Computed values

Experiment gives Ag (Fm-3m) a shear modulus of 28 GPa (fcc), a Young's modulus of 83 GPa (polycrystal, annealed, commercial purity), a C11 of 124 GPa (single crystal, 300 K) and a C12 of 89.4 GPa (single crystal). With DFT (PBEsol), we obtain for silver a density of states N(E) averaged over approximately E_F ± 0.2 eV of 0.263 states/eV per atom, a mean carrier speed at the Fermi energy of 14.18 10⁵ m/s, an arithmetic mean of the Voigt and Reuss shear moduli of 34.86 GPa, a Hill-averaged Young's modulus of 95.30 GPa, a C11 of 144.1 GPa and a C12 of 107.1 GPa.
With DFT-LDA, we obtain for PtRu3 in Pmm2, no. 25 a density of states N(E) averaged over approximately E_F ± 0.2 eV of 1.005 states/eV per atom and a mean carrier speed at the Fermi energy of 4.060 10⁵ m/s.
Calculations on ordered Ta3Ge0.5Si0.5 in Pm-3, no. 200 (+2% (001) biaxial strain) with r2SCAN meta-GGA yield a density of states N(E) averaged over approximately E_F ± 0.2 eV of 0.931 states/eV per atom, a strain-induced change in total energy of 14.26 meV atom⁻¹ and an average in-plane stress (tensile positive) of 7.119 GPa.
Calculations on Fe2SbTe in P-6m2, no. 187 (+1.6% [0001] uniaxial strain, lateral dimensions fixed) with r2SCAN meta-GGA yield a density of states N(E) averaged over approximately E_F ± 0.2 eV of 0.927 states/eV per atom, a mean carrier speed at the Fermi energy of 2.641 10⁵ m/s, a spin polarisation of the electronic states near the Fermi level of -43.61 % and a maximum local spin moment of 2.099 Bohr magnetons.
With DFT-LDA, we obtain for copper gallium sulfide in P4/mmm, no. 123 (+3% [001] uniaxial strain) a density of states N(E) averaged over approximately E_F ± 0.2 eV of 0.375 states/eV per atom, a mean carrier speed at the Fermi energy of 7.002 10⁵ m/s, a strain-induced change in total energy of 7.613 meV atom⁻¹ and a uniaxial stress (tension positive) of 5.004 GPa.
Calculations on NbHfPb2O6 in I4mm, no. 107 (lattice fixed to that of Pb2HfTiO6) with AM05 yield a density of states N(E) averaged over approximately E_F ± 0.2 eV of 0.386 states/eV per atom.
With DFT (PBEsol), we obtain for NiFeW4B4 in C2/m, no. 12 a density of states N(E) averaged over approximately E_F ± 0.2 eV of 0.383 states/eV per atom.
Calculations on NiAs-type titanium monosulfide (-0.5% [0001] uniaxial strain) with MS2 yield a density of states N(E) averaged over approximately E_F ± 0.2 eV of 0.572 states/eV per atom and a mean carrier speed at the Fermi energy of 2.730 10⁵ m/s.
With DFT (PBE), we obtain for Mo2HfCN2 in P-3m1, no. 164 (lattice fixed to that of HfNb2CN2) a density of states N(E) averaged over approximately E_F ± 0.2 eV of 0.551 states/eV per atom.
Calculations on ordered NdAl0.5Ga0.5O3 in R-3, no. 148 (under biaxial strain of +3% in the (0001) plane, other dimensions fixed) with revTPSS yield a density of states N(E) averaged over approximately E_F ± 0.2 eV of 1.448 states/eV per atom, a spin polarisation of the electronic states near the Fermi level of 100 % and a maximum local spin moment of 2.844 Bohr magnetons.
With r2SCAN meta-GGA, we obtain for Zn2La in P6/mmm, no. 191 (applied [1-100]–[0001] shear of +0.75%) a density of states N(E) averaged over approximately E_F ± 0.2 eV of 1.002 states/eV per atom, a mean carrier speed at the Fermi energy of 3.310 10⁵ m/s, a strain-induced change in total energy of 0.029 meV atom⁻¹ and a stress in shear of 0.068 GPa.
With vdW-DF-C09, we obtain for indium arsenide in P4/mmm, no. 123 (lattice fixed to that of InSb) a density of states N(E) averaged over approximately E_F ± 0.2 eV of 0.557 states/eV per atom.
Calculations on TiS2 in P63mc with DFT (PBE) yield a density of states N(E) averaged over approximately E_F ± 0.2 eV of 0.123 states/eV per atom.
Calculations on CrZrHfN3 in P3m1, no. 156 with DFT-LDA yield a density of states N(E) averaged over approximately E_F ± 0.2 eV of 0.344 states/eV per atom, a spin polarisation of the electronic states near the Fermi level of -0.97 % and a maximum local spin moment of 1.970 Bohr magnetons.
Calculations on rutile molybdenum dioxide with WC (remark: doubtful) yield a density of states N(E) averaged over approximately E_F ± 0.2 eV of 0.427 states/eV per atom and a spin polarisation of the electronic states near the Fermi level of 39.74 %.
With LDA+SOC, we obtain for gold a density of states N(E) averaged over approximately E_F ± 0.2 eV of 0.293 states/eV per atom and a mean carrier speed at the Fermi energy of 13.00 10⁵ m/s.
Calculations on Ta2NbGe6 in C222 (+3% biaxial strain in the (010) plane) with WC yield a density of states N(E) averaged over approximately E_F ± 0.2 eV of 0.398 states/eV per atom.
Calculations on AlIn2NP2 in P3m1, no. 156 (P = 4.5 GPa) with r²SCAN+rVV10 yield a density of states N(E) averaged over approximately E_F ± 0.2 eV of 0.061 states/eV per atom.
Calculations on PtCuAl4 in Cmmm with DFT (PBE) yield a density of states N(E) averaged over approximately E_F ± 0.2 eV of 0.333 states/eV per atom.
With PW91, we obtain for PbAuNi2 in Fm-3m, no. 225 (lattice fixed to that of Ni2AuSn) a density of states N(E) averaged over approximately E_F ± 0.2 eV of 0.535 states/eV per atom, a mean carrier speed at the Fermi energy of 6.471 10⁵ m/s and a maximum local spin moment of 0.000 Bohr magnetons.
With revPBE, we obtain for In2Cu3Rh3 in R-3m, no. 166 a density of states N(E) averaged over approximately E_F ± 0.2 eV of 0.709 states/eV per atom.
Calculations on silver antimony selenide in P4/mmm, no. 123 (+1.5% [110] uniaxial strain) with DFT-LDA yield a density of states N(E) averaged over approximately E_F ± 0.2 eV of 0.276 states/eV per atom, a mean carrier speed at the Fermi energy of 4.363 10⁵ m/s, a strain-induced change in total energy of 1.989 meV atom⁻¹ and a uniaxial stress (tension positive) of 1.796 GPa.
Calculations on Zn2PbN2 in P2/m, no. 10 with r²SCAN+D3(BJ) yield a density of states N(E) averaged over approximately E_F ± 0.2 eV of 0.175 states/eV per atom.
Calculations on rock-salt TiN in Fm-3m with r2SCAN meta-GGA yield a density of states N(E) averaged over approximately E_F ± 0.2 eV of 0.409 states/eV per atom and a mean carrier speed at the Fermi energy of 7.289 10⁵ m/s.
Measurements on unstrained Fe4N (Pm-3m) find an ordered moment of 2 μB (for Fe, face-centre site next to N, approximate). With WC, we obtain for tetrairon nitride in Pm-3m, no. 221 (lattice fixed to that of V4N) a density of states N(E) averaged over approximately E_F ± 0.2 eV of 0.964 states/eV per atom, a spin polarisation of the electronic states near the Fermi level of -68.44 % and a maximum local spin moment of 2.913 Bohr magnetons.
Calculations on ZrWC2 in P-6m2 (+2.4% uniaxial strain along [1-100]) with DFT (PBEsol) yield a density of states N(E) averaged over approximately E_F ± 0.2 eV of 0.640 states/eV per atom, a mean carrier speed at the Fermi energy of 3.070 10⁵ m/s, a strain-induced change in total energy of 8.319 meV atom⁻¹ and a uniaxial stress (tension positive) of 9.876 GPa.
Calculations on Sn2GeAl5 in P3m1, no. 156 with optB88-vdW yield a density of states N(E) averaged over approximately E_F ± 0.2 eV of 0.409 states/eV per atom.
Calculations on ordered Cd0.5Hg0.5S0.5Te0.5 in P4/mmm, no. 123 (P = 1.5 GPa) with r2SCAN meta-GGA yield a density of states N(E) averaged over approximately E_F ± 0.2 eV of 0.212 states/eV per atom and a mean carrier speed at the Fermi energy of 8.240 10⁵ m/s.
With r2SCAN meta-GGA, we obtain for In3Lu in Pm-3m, no. 221 (remark: doubtful) a density of states N(E) averaged over approximately E_F ± 0.2 eV of 0.393 states/eV per atom and a mean carrier speed at the Fermi energy of 8.193 10⁵ m/s.
With DFT (PBE), we obtain for MoTaN in P4/nmm, no. 129 (under biaxial strain of -2.25% in the (110) plane, other dimensions fixed) a density of states N(E) averaged over approximately E_F ± 0.2 eV of 0.241 states/eV per atom, a strain-induced change in total energy of 31.20 meV atom⁻¹ and an average in-plane stress (tensile positive) of -19.16 GPa.
With DFT (PBEsol), we obtain for InCu4Ge in P-6m2, no. 187 a density of states N(E) averaged over approximately E_F ± 0.2 eV of 0.311 states/eV per atom.
With SCAN, we obtain for Pd2Ca in Fd-3m, no. 227 (lattice fixed to that of CaAl2) a density of states N(E) averaged over approximately E_F ± 0.2 eV of 0.534 states/eV per atom.